Simulation summary

When Cr substituting for Nb (site 1 of 2) in NbRh [Pmma] (1 in 12) is calculated with r²SCAN, the unit cell dimension a is 13.64 Å, the b lattice parameter is 2.843 Å, the lattice parameter c is 4.802 Å, the mean dopant-site bond length (CN = 12) is 2.778 Å and the ΔV_atom/V_atom is -0.846 %. We ran r²SCAN on a neutral silicon monovacancy (VSi) in tetragonal LaCo2SiP [I4mm] (25 atoms per supercell, pure elements as reference) and found that its defect formation enthalpy ΔHf is 3.03 eV. When a neutral oxygen monovacancy (v_O) (site 3 of 4) in triclinic MgMnVP2O8F2 [P-1] (30 atoms per supercell, pure elements as reference) is calculated with r²SCAN+rVV10, the defect formation enthalpy ΔHf is 4.78 eV. When a neutral O interstitial in Ni5Ga6 [C2/m] (33-atom cell) is calculated with r²SCAN, the largest displacement magnitude among host-lattice atoms is 0.115 Å. We ran r²SCAN+rVV10 on the (010) monoclinic RuRhTe4 surface [P21/c] (12.8 Å slab) and found that its density of states within about 0.2 eV of the Fermi energy is 0.449 states/eV per atom. When lanthanum incorporated on the yttrium sublattice (LaY) in rhombohedral Y2CuSe [R-3m] (sublattice concentration 1/14) is calculated with SOGGA, the density of states within about 0.4 eV of the Fermi energy is 0.747 states/eV per atom. We ran r²SCAN+D3(BJ) on orthorhombic ordered Al0.5In1.5O3 [Imm2] (remark: doubtful: it includes the strain energy of another functional's geometry) and found that its mixing enthalpy with respect to P63/mmc Al2O3 and P63/mmc In2O3 is 166.2 meV atom⁻¹. When trigonal Hf2TiTe6 [P-3m1] is calculated with LDA, the density of states within about 0.4 eV of the Fermi energy is 0.387 states/eV per atom. When lead incorporated on the magnesium sublattice (PbMg) in tetragonal Mg2WRh3 [P4/mmm] (sublattice concentration 1/8) is calculated with GGA-PBEsol, the density of states within about 0.4 eV of the Fermi energy is 0.585 states/eV per atom. We ran r²SCAN+SOC on the (001) orthorhombic CaIrInGa2Al surface [Pmma] (21.3 Å slab) and found that its workfunction is 3.22 eV. We ran HSE06 on the (11-20) trigonal In2Ga2N3As surface [P3m1] (7.1 Å slab) and found that its computed band gap is 1.05 eV. We ran r²SCAN+D4 on the (10-10) surface of AlSiO3 [P-31m] (4.1 Å film) and found that its computed smallest direct gap is 3.687 eV. When Al substituting for Co in CoSn2 [I4/mcm] (1 in 8) is calculated with r²SCAN+rVV10, the substitution energy E_sub is 0.53 eV. We ran r²SCAN+rVV10 on a neutral Fe-on-Ni antisite in MnFe2Ni [P-6m2] (36-atom cell) and found that its density of states within about 0.4 eV of the Fermi energy is 0.875 states/eV per atom, its spin polarization P close to the Fermi level is -61.05 %, its total spin moment per cell is 90.48 μ_B and its largest atomic spin magnetic moment is 3.576 μ_B. We ran r²SCAN+rVV10 on Cd2AlGaAs2S2 [Pm] and found that its computed band gap is 1.31 eV. We ran SOGGA on the (110) tetragonal NiAl4 surface [I4/mmm] (3.9 Å slab) and found that its density of states within about 0.2 eV of the Fermi energy is 0.566 states/eV per atom. We ran MS-PBEl on rhenium incorporated on the hafnium sublattice (ReHf) in δ-HfN (sublattice concentration 1/16) and found that its density of states within about 0.4 eV of the Fermi energy is 0.303 states/eV per atom. When trigonal Al3B3N3SbP2 [P31m] is calculated with r²SCAN+SOC (remark: doubtful: it includes the strain energy of another functional's geometry), the formation enthalpy is -0.69 eV/atom. We ran WC on orthorhombic Sc2Ti2SiGe [Imma] (remark: doubtful: it includes the strain energy of another functional's geometry) and found that its mixing enthalpy with respect to P4/nmm ScTiSi and P4/nmm ScTiGe is 0.024 meV atom⁻¹. We ran r²SCAN on trigonal Co9B2CSn3 [P-3m1] and found that its theoretical density is 9.123 g/cm³, its mean nearest-neighbour distance is 2.053 Å, its unit cell dimension a is 5.404 Å, its lattice parameter c is 6.623 Å, its mean bond length at the B site for 6-fold coordination is 1.929 Å and its mean bond length at the C site for 6-fold coordination is 1.874 Å. We ran PET-OMAD-S (machine-learned potential) on orthorhombic Y6Rh4Zn3Au3 [Amm2] and found that its speed of sound (shear waves, polycrystal) is 1.960 km s⁻¹ and its elastic Debye temperature θD is 241.9 K. When the (100) monoclinic CaBiS2Cl surface [C2/m] (13.2 Å slab) is calculated with r²SCAN, the computed smallest direct gap is 1.567 eV. We ran HSE06 on the (11-20) surface of Ni5Cu [P-6m2] (3.7 Å film) (remark: doubtful: it includes the strain energy of another functional's geometry) and found that its specific surface energy is 1.62 J m-2. We ran r²SCAN on tetragonal Mg4CoIr3Sn4 [I-42m] and found that its volume per atom is 19.2 A^3/atom.